DFT results

| Formula | Space group | Case | Method | Remark | Result |
|---|---|---|---|---|---|
| CH<sub>3</sub>NC* → CH<sub>2</sub>NC* + H* on Cu(111) | - | - | RPBE//rev-vdW-DF2 | - | activation barrier relative to the adsorbed reactant 1.68 eV |
| gas-phase ligand exchange Ru(EtCp)2 + AlH3 → RuH(EtCp) + AlH2(EtCp) | - | - | r²SCAN-D4//ωB97X-D3(BJ) | not checked against measurements | singlet TS enthalpy at 298 K with respect to the isolated reactants (step 1 of 2) 49.4 kJ/mol |
| C at the Σ3 (112)[1-10] twin (coherent, symmetric tilt) in bcc Mo | - | interstitial segregant, 2.74 atoms/nm² of boundary | LAK + Landauer transport | the same calculation in r2SCAN missed its lab check on pure metals' clean boundaries; may not be converged | impurity-induced excess boundary resistance (resistance × area) 0.161 fΩ m²; specific resistance (resistance × area) 0.828 fΩ m²; average reflection probability R 48.9 %; Landauer conductance divided by cross-sectional area 0.5902 ×10¹⁵ S/m² |
| beta-Si<sub>3</sub>N<sub>4</sub> | - | O<sub>i</sub>-O<sub>i</sub>, charge state -1, C1 symmetry | RPBE at r²SCAN's lattice | - | shortest O–Si bond length at the defect 1.608 Å; mean bond length d_O–Si over 2 bonds of the defect O whose shortest bond to Si is the longer of the two 1.681 Å; d(N–N) at the defect 1.373 Å |
| amorphous In-Ga-Zn oxide (In:Ga:Zn = 2:1:1) | - | O atom (bonded to 4 In; 3.66 Å from the defect) at interstitial H (charge +1; as a hydroxyl; nearest metals Ga at 2.5 Å, Zn at 2.6 Å, In at 2.7 Å, Zn at 2.8 Å and In at 3.0 Å) | LAK on r²SCAN geometries | such values missed their lab check; a learned potential made the glass; includes a lasting rearrangement of the glass | ¹⁷O C_Q 2.98 MHz |
| Ag/Al(111) (single adatom) | - | - | transition-state theory on r²SCAN+rVV10 | this method missed its lab check on barriers; only a scale, as the barrier is under 3 kT | Γ<sub>hop</sub> per path in the easiest direction at 25 °C 7.3e+10 s⁻¹; Γ<sub>hop</sub> per path in the easiest direction at 100 °C 1.3e+11 s⁻¹; Γ<sub>hop</sub> per path in the easiest direction at 250 °C 2.6e+11 s⁻¹; Γ<sub>hop</sub> per path in the easiest direction at 400 °C 3.8e+11 s⁻¹ |
| gas-phase dissociative ionization e⁻ + ZnH(OiPr) → ZnH⁺ + OiPr + 2 e⁻ | - | - | CCSD(T)//ωB97X-D3(BJ) | not checked against measurements | thermodynamic threshold (T = 0 K) 11.87 eV |
| clean Ru(0001) surface | - | band of the up-and-down vibration of H bonded to three Ru (one mode per cell) at the reacting site after the step NH3 → NH2* + H* (NH3 dissociates at a bond to H), 1.0 nm² surface cell | rev-vdW-DF2 | such values missed their lab check in r2SCAN+rVV10; the product may have lower forms | ω<sub>harm</sub> 1107 cm⁻¹ |
| gas-phase reaction TeBr2 + NH3 → TeBr(NH2) + HBr | - | - | transition-state theory on ωB97M-V//PBE0-D3(BJ) | not checked against measurements; the barrier from the reactants' complex may be much higher | common logarithm of the pseudo-unimolecular rate constant in s⁻¹ at 200 °C with the co-reactant at 100 Pa -9.9; common logarithm of the pseudo-unimolecular rate constant in s⁻¹ at 300 °C with the co-reactant at 100 Pa -7.7; common logarithm of the pseudo-unimolecular rate constant in s⁻¹ at 400 °C with the co-reactant at 100 Pa -6.2 |
| thermal ALD of NiSi on Ni/Si-terminated NiSi(111) from Ni(tmeda)Cl2, then SiH4 | - | doses: 10 Pa for 2 s then 100 Pa for 10 s, with 5 s purges, tmeda: tetramethylethylenediamine | a mean-field microkinetic model on optB88-vdW//rev-vdW-DF2 (worse than guessing on published processes) | this model missed its lab check; growth from the precursor alone may be false; the model has no sink for the precursor's carbon, so any that stays limits growth; no sign that the precursor is stable; some by-products' volatility is assumed; a dose's limit may be the assumed depth at some temperatures | atomic layer deposition window, upper temperature (scanned 50–400 °C) 250 °C |
| gas-phase VCl<sub>3</sub>(NCO) fragmenting into VCl<sub>2</sub>(NCO) and atomic chlorine | - | - | r²SCAN-D4//ωB97X-D3(BJ) | not checked against measurements | energy required to break the bond at T = 0 K 3.51 eV |
| interstitial O in amorphous In-Ga-Zn oxide (In:Ga:Zn = 1:3:6) | - | charge -1, with O bonded to Zn at 1.96 Å, Zn at 2.03 Å, Zn at 2.05 Å | r²SCAN | a learned potential made the glass; a lower form of another sort isn't counted; the holes would rather be in the valence band | Bader charge on that O atom -0.97 e |
| alpha-Al<sub>2</sub>O<sub>3</sub> | - | Fe<sub>Al</sub>, q = +2, 3 unpaired spins | r²SCAN | - | Fe self-force constant along the softest principal axis 32.5 eV/Å²; middle eigenvalue of the on-site force-constant matrix of Fe 35.5 eV/Å²; on-site spring constant k<sub>max</sub> of iron in the direction of greatest stiffness 35.5 eV/Å² |
| Al2O3/SiO2 on Si(001) | - | Si atom (bonded to 1 H at 1.48 Å and 3 Si at 2.35 to 2.38 Å; 0.6 Å into the Si from the Si/SiO2 interface at the channel's lower face) in a stack | PBEsol ΔSCF on HSE06 geometries | atoms' shifts narrowly missed their lab check; one small model of the interface; the frozen core made Si's shifts 12% too large in test molecules | Si 2p core-level shift with respect to the mean binding energy in the silicon interior -0.07 eV; initial-state Si 2p core-level shift with respect to the average line position in the Si interior -0.30 eV; final-state contribution to the Si 2p core-level shift relative to the mean line inside the silicon 0.23 eV |
| the gas-phase dissociative electron attachment e⁻ + MnMe(CO) → Mn(CO) + CH3⁻ | - | - | ωB97M-V//ωB97X-D3(BJ) | not checked against measurements; a structure keeps a stray imaginary mode; a ligand is only loosely held, with no true bond | thermodynamic threshold (T = 0 K) 1.87 eV |
| adsorbed Al(C5H7O2)(CH<sub>3</sub>) on the mixed Al–Rh-terminated (110) facet of RhAl | - | acac: acetylacetonate | rev-vdW-DF2 | - | d(Al–O) in the adsorbate 1.88 Å; length of the longest C-O bond within the adsorbed species 1.45 Å |
| cyclo[CCCHCHCHCH](ads) → CCHCHCHCHC(ads) on Rh(111) | - | - | optB88-vdW//rev-vdW-DF2 | not checked against measurements | Δ<sub>r</sub>E for separately adsorbed species -0.36 eV |
| a-In–Ga–Zn–O with cation ratio In:Ga:Zn = 1:1:2 | - | Ga atom (bonded to 4 O at 1.81 to 1.86 Å), defect-free quenched configuration #2 | HSE06 on r²SCAN geometries | such values missed their lab check; a learned potential made the glass | gallium-71 quadrupolar coupling C_Q 12.4 MHz |
| gas-phase CH<sub>2</sub>FCN fragmenting into CH<sub>2</sub>FC and atomic nitrogen | - | parent molecule: fluoroacetonitrile | ωB97M-V//ωB97X-D3(BJ) | not checked against measurements | energy required to break the bond at T = 0 K 8.92 eV |
| gas-phase reaction SiMe3(NEtMe) → SiMe3(NHMe) + C2H4 | - | - | CCSD(T)//PBE0-D3(BJ) | not checked against measurements | one-step enthalpic barrier at 298 K 274.7 kJ/mol |
| dissociative ionization of gaseous ReCl<sub>3</sub> into ReCl<sub>2</sub> + Cl⁺ + 2 e⁻ by electron impact | - | - | PBE0-D3(BJ)//ωB97X-D3(BJ) | not checked against measurements | thermodynamic threshold (T = 0 K) 16.30 eV |
| a-Al<sub>2</sub>O<sub>3</sub>/β-Ga<sub>2</sub>O<sub>3</sub>(-201) | - | Ga atom (bonded to 4 O at 1.77 to 2.08 Å; 5.0 Å from the defect's centre; 0.2 Å into the β-Ga2O3 from the interface) at an O vacancy with added H (charge +3; 4.6 Å into the β-Ga2O3 from the interface) in a stack | HSE06 ΔSCF | atoms' shifts narrowly missed their lab check; one small model of the interface; the glass has partly ordered; includes a wider rearrangement of the stack; atoms move off their sites; the passivant doesn't stay bonded at the defect | core-level Ga 2p binding-energy shift (relative to the mean line inside the β-Ga2O3 without the defect) 1.07 eV |
| intermediate of the gas-phase protolysis Ru(EtCp)(dmpd) + HCl → Ru(EtCp)Cl + Hdmpd | - | singlet, whose only reacting bonds are the old Ru-C and the new H-C; Hdmpd: 2,4-dimethyl-1,3-pentadiene, dmpd: 2,4-dimethylpentadienyl | ωB97M-V//ωB97X-D3(BJ) | not checked against measurements | enthalpy relative to the separated reactants at 298 K 28.5 kJ/mol |
| C substituting for Si at the (131) twin boundary in C54 TiSi2 | - | one solute atom per 0.73 nm², with a the shortest axis and c the longest | r²SCAN | not checked against measurements | Rice-Wang embrittlement energy per solute atom, signed negative for embrittlers and positive for cohesion enhancers, solute at its lowest-energy site on either fracture surface -0.30 eV; solute-induced change in work of separation, with the solute at its most stable site on either fracture surface -0.07 J/m^2; ΔE<sub>seg</sub>,surf vs substitutional site in bulk TiSi<sub>2</sub>, most stable site on either fracture surface, negative if bound -1.82 eV |
| one Hf atom on free-standing graphene with a four-atom vacancy (one C plus its three nearest neighbours removed) whose 6 rim atoms each carry one H | - | - | r²SCAN+rVV10 | this method missed its lab check; a lower state that displaces an atom of the sheet isn't counted | binding energy at the global-minimum site with respect to the free atom, positive if bound 3.48 eV; formation energy at the most stable site, referenced to bulk Hf 3.21 eV; energy change from an adatom on the pristine sheet to the most stable site -1.84 eV |
| CH<sub>2</sub>SiH<sub>3</sub>⁻ + SiH<sub>3</sub> channel of dissociative attachment to CH<sub>2</sub>(SiH<sub>3</sub>)<sub>2</sub> in the gas phase | - | parent molecule: 1,3-disilapropane | B2GP-PLYP-D3(BJ)//ωB97X-D3(BJ) | not checked against measurements | thermodynamic threshold (T = 0 K) 2.77 eV |
| HfSiO4 | I41/amd | Ru on Hf's site | r²SCAN | this charge state isn't settled | closest ruthenium–oxygen distance, charge state 0 2.04 Å; off-center distance of the Ru dopant, charge state 0 0.03 Å; closest ruthenium–oxygen distance, charge state -2 2.11 Å; off-center distance of the Ru dopant, charge state -2 0.49 Å |
| clean Si(001)-2×1 with a single Ga atom immediately beneath the site | - | reaction AsH3(g) → AsH2* + H* (dissociative adsorption) at the two atoms of one dimer (bare Si and bare Si), 2.36 nm² supercell | r²SCAN+rVV10 | - | zero-point energy correction to the transition-state energy relative to the separated reactants -0.01 eV; zero-point energy correction to the reaction energy from the separated reactants to the product 0.07 eV |
| reaction [CH3][N]1[SiH]2[N]([CH3])[C]12[CH3]* → cyclo[C(CH3)(NCH3)N(CH3)SiH]* on Ir(111) | - | - | rev-vdW-DF2 | it probably has a faster way to split; further bonds break past the saddle | transition-state N–Si bond length for the bond being broken 2.21 Å; magnitude of the imaginary frequency at the transition state in the rigid-slab approximation 129 cm⁻¹; transition-state net Bader charge of the adsorbate 0.69 e; E<sub>ZPE</sub>(TS) − E<sub>ZPE</sub>(IS) 0.02 eV |
| pseudomorphic Re on Au(110) | - | - | RPBE | the same calculation in r2SCAN+rVV10 missed its lab check on wetting; includes a change of the substrate itself; a form with a torn or sheared substrate is lower | formation energy per atom of monolayer 1 relative to the unstrained bulk metal (negative = wetting) 3.15 eV; differential formation energy per atom of monolayer 2 (reference: unstrained bulk metal) -0.22 eV; change in surface free energy from the first ML at 0 K, with the metal chemical potential set to the bulk metal 4.05 J/m^2; mean adatom binding energy in the first ML, gas-phase atom reference (positive = bound) 3.90 eV; energy of the substrate-capped first monolayer relative to the uncapped overlayer, per film atom -0.79 eV |
| InGaZnO<sub>4</sub> (amorphous, quench rate = 3 K/ps) | - | metal atom (of those within 4 Å) whose 1s level changes most at interstitial H (charge +1) | r²SCAN ΔSCF | not checked against measurements; a learned potential made the glass; some sites include a lasting rearrangement of the glass | dispersion (1 s.d.) of gallium 2p core-level shifts among the 5 such sites occupied by gallium 0.27 eV; dispersion (1 s.d.) of indium 3d core-level shifts among the 15 such sites occupied by indium 0.24 eV |
| product complex of the gas-phase protolysis IrF6 + HN(CH3)2 → Ir(N(CH3)2)F5 + HF | - | 2S + 1 = 4 | PBE0-D3(BJ)//ωB97X-D3(BJ) | not checked against measurements; strong spin-orbit coupling is left out | enthalpy relative to the separated reactants at 298 K -184.5 kJ/mol |